clean tungsten (110) surface, H2O adsorbed on a full inhibitor layer of 1-hexyne (bound by BuCCH → C6H9* + ½ H2; 5.4 per nm²), supercell area of 1.48 nm² by r2SCAN+rVV10 → difference in cell dipole moment, after minus before adsorption (positive if its positive end points outward) -0.13 e Å, adsorption-induced change in work function, ΔW 0.16 eV, zero-point energy correction to the adsorption energy 0.06 eV, harmonic ΔS of adsorption at 250 °C and 1 bar -122 J/(mol K)
Cu(100) + ½ ML Cl (4-fold hollow, c(2×2)), MoO2Cl2 adsorbed, supercell area of 1.01 nm² by r2SCAN+rVV10 → difference in cell dipole moment, after minus before adsorption (positive if its positive end points outward) -0.11 e Å, adsorption-induced change in work function, ΔW 0.20 eV, zero-point energy correction to the adsorption energy 0.01 eV, harmonic ΔS of adsorption at 250 °C and 1 bar -160 J/(mol K)
Cl/Si0.5Ge0.5(100)-(2×1) (two Cl per dimer, one on each atom), (tert-butyl)phosphine adsorbed, supercell area of 1.22 nm² by r2SCAN+rVV10 (remark: a lower, reacted state exists; one random arrangement of the alloy) → difference in cell dipole moment, after minus before adsorption (positive if its positive end points outward) 0.82 e Å, zero-point energy correction to the adsorption energy 0.07 eV, harmonic ΔS of adsorption at 250 °C and 1 bar -180 J/(mol K)
amorphous HfO2 with 6.7 OH per nm², carrying the product of O-H* + Ru(PhEt)(Et-chd) → O-Ru(PhEt)(Et-chd·H)*, H2 adsorbed, 1.19 nm² cell by r2SCAN+rVV10 (remark: one patch of a glass that a learned potential made; the precursor's own reaction is doubtful) → difference in cell dipole moment, after minus before adsorption (positive if its positive end points outward) -0.03 e Å, zero-point energy correction to the adsorption energy 0.07 eV, harmonic ΔS of adsorption at 250 °C and 1 bar -83 J/(mol K)
clean cobalt (0001) surface, H2O adsorbed on a full inhibitor layer of ethanol (bound by EtOH → C2H5O* + ½ H2; 5.4 per nm²), supercell area of 1.47 nm² by r2SCAN+rVV10 (remark: includes a rearrangement of the surface) → difference in cell dipole moment, after minus before adsorption (positive if its positive end points outward) -0.05 e Å, adsorption-induced change in work function, ΔW 0.07 eV, zero-point energy correction to the adsorption energy 0.09 eV, harmonic ΔS of adsorption at 250 °C and 1 bar -158 J/(mol K)
methylated a-SiO2 representing SiOCH, with surface densities of 2.8 nm⁻² for Si-CH3 and 1.4 nm⁻² for OH, bis(1-dimethylamino-2-propoxo)nickel adsorbed, supercell area of 1.45 nm² by r2SCAN+rVV10 (remark: one patch of a glass that a learned potential made; the slab may have a lower form) → difference in cell dipole moment, after minus before adsorption (positive if its positive end points outward) 0.39 e Å, zero-point energy correction to the adsorption energy 0.03 eV, harmonic ΔS of adsorption at 250 °C and 1 bar -209 J/(mol K)
β-Si3N4(0001) surface with 6.0 Cl atoms and 6.0 NH groups per nm², (cyclopentadienyl)tris(dimethylamido)hafnium adsorbed, supercell area of 1.50 nm² by r2SCAN+rVV10 → difference in cell dipole moment, after minus before adsorption (positive if its positive end points outward) 0.05 e Å, zero-point energy correction to the adsorption energy 0.04 eV, harmonic ΔS of adsorption at 250 °C and 1 bar -208 J/(mol K)
amorphous WO3 with 4.1 OH per nm² (a model of tungsten's native oxide), carrying the product of O-H* + MoOCl4 → O-MoOCl3* + HCl, H2 adsorbed, 1.46 nm² cell by r2SCAN+rVV10 (remark: one patch of a glass that a learned potential made; the precursor's own reaction is doubtful; the reference surface relaxed to a lower form) → difference in cell dipole moment, after minus before adsorption (positive if its positive end points outward) 0.00 e Å, zero-point energy correction to the adsorption energy 0.06 eV, harmonic ΔS of adsorption at 250 °C and 1 bar -75 J/(mol K)